Calculated properties

Q: What does r2SCAN ΔSCF on r2SCAN+rVV10 geometries give for a C atom (in C4H12NO3Si; bonded to 2 H, O and Si) of the adsorbed product of the step O-SiMe2(NMe2)* + O3 → O-SiMe(NMe2)(CH2-OOOH)* (earlier: SiMe2(NMe2)2 binds at O-H and loses NMe2 as HNMe2) on (101) face of alpha-cristobalite SiO2 carrying 4.9 hydroxyls per square nanometre as single silanols (coverage = 0.61/nm2) (remark: its lab check passed, but had no case like this; the product may have lower forms)?
A: The C 1s core-level binding energy (CLBE, from the surface's pre-adsorption vacuum level, aligned to one measured peak) is 291.57 eV.

Q: What does PBEsol ΔSCF on r2SCAN+rVV10 geometries give for a C atom (in C6H19N2Si, which has no bond to the surface; bonded to 3 H and Si; C-Si 1.84 Å) of reacted SiMe2(NMe2)2 (turned into C6H19N2Si (with H from the slab, with no bond to the surface)) on (0001) surface of ruthenium with every fcc hollow occupied by one hydrogen atom (coverage = 0.99/nm2) (remark: its lab check passed, but had no case like this; other products may be lower; the hole is probably overscreened in this small cell; a charge-transfer final state, so the main line may lie higher)?
A: The E_B(C 1s) (E_F = 0, calibrated to one experimental line) is 285.55 eV.

Q: What does HSE06 ΔSCF on r2SCAN+rVV10 geometries give for a C atom (in C6MoO6; bonded to O and Mo, and to N of the surface) of reacted Mo(CO)6 (turned into C6H2MoNO6 (with NH2 from the slab, on Si)) on amorphous Si3N4 with areal densities of 4.3 × 10¹⁴ NH2/cm² and 4.3 × 10¹⁴ NH/cm² (coverage = 0.86/nm2) (remark: its lab check passed, but had no case like this; one small patch, and a learned potential made the glass; the surface is metastable, as it has a lower form; other products may be lower; less sure, as electrons probably drifted into a level that the hole pulls down)?
A: The C 1s core-level binding energy (CLBE, from the surface's pre-adsorption vacuum level, aligned to one measured peak) is 291.29 eV.

Task: estimate the HSE06 ΔSCF on r2SCAN+rVV10 geometries result for a C atom (in C2F3O2; bonded to 2 O and C) of reacted CF3COOH (split into C2F3O2 (on Hf) and H (on O)) on amorphous HfO2 with 6.7 OH groups/nm² (coverage = 0.84/nm2) (remark: its lab check passed, but had no case like this; one small patch, and a learned potential made the glass; other products may be lower; less sure, as electrons probably drifted into a level that the hole pulls down).
Answer: C 1s core-level binding energy (CLBE, from the surface's pre-adsorption vacuum level, aligned to one measured peak) 293.92 eV

Q: What does HSE06 ΔSCF on r2SCAN+rVV10 geometries give for a C atom (in C4H8O; bonded to H, O and C, and to Si of the surface) of reacted butanal (inserted into a surface Si-Si bond) on Cl–Si(100)(2×1) with one Si–Cl bond per dimer atom (coverage = 0.85/nm2) (remark: other products may be lower)?
A: The C 1s core-level binding energy (CLBE, from the surface's pre-adsorption vacuum level, aligned to one measured peak) is 290.92 eV.

Task: estimate the RPBE ΔSCF on r2SCAN+rVV10 geometries result for a C atom (in C4H4S; bonded to H, C and S, and to Mo of the surface) of reacted thiophene (rearranged) on uncovered (110) face of molybdenum (coverage = 0.89/nm2) (remark: its lab check passed, but had no case like this; other products may be lower).
Answer: E_B(C 1s) (E_F = 0, calibrated to one experimental line) 284.02 eV